r2SCAN+rVV10 with HSE06 band edges run on Pm-3m MgAg(110) on Fm-3m SrS(100) (remark: this method failed a lab check: a barrier's change between two metals on one substrate) finished: Schottky barrier height for electrons = 0.929 eV, Schottky barrier height for holes = 2.49 eV